crystal  system  method  remark  N 1s core-level shift (CLS) referenced to N with 2 C and one Sn as bonded neighbors in the isolated Sn(NMe2)4 molecule [eV]
hydroxylated (-111) surface of monoclinic ZrO2 with 4.5 bridging OH groups per nm²  N atom (bonded to 2 C and Sn, and to Zr of the surface; one of 2 alike) of intact adsorbed Sn(NMe2)4, coverage 0.75 × 10¹⁴ cm⁻²  PBEsol ΔSCF on r2SCAN+rVV10 geometries  not checked against measurements; a bond of the surface opens  -0.49